DFT results

Calculations on N at the Σ3 (112)[1-10] symmetric tilt grain boundary (coherent twin) in bcc W (interstitial, 1.36 solute atoms per nm²) with r²SCAN yield a shortest N-W contact of 2.02 angstrom, a N solute Bader net charge of -1.66 e and a normal expansion relative to the clean grain boundary of 0.05 angstrom.